HSE06 hybrid DFT run on Bi(HSeO3)(SeO3) (Cmc2_1, No. 36) finished: high-frequency dielectric constant ε∞ = 3.19, optical refractive index = 1.79, double refraction = 0.232, sub-gap reflectivity R = 0.080, electronic polarisability = 16.5 Å³ per formula unit
HSE06 + SOC run on magnesium orthosilicate (P-3m1, No. 164), positive charge carriers (holes) finished: 300 K Seebeck coefficient when doped to 1e+18 carriers per cubic centimeter = 664 μV/K, 300 K Seebeck coefficient when doped to 1e+19 carriers per cubic centimeter = 466 μV/K, 300 K Seebeck coefficient when doped to 1e+20 carriers per cubic centimeter = 272 μV/K, 300 K Seebeck coefficient when doped to 1e+21 carriers per cubic centimeter = 106 μV/K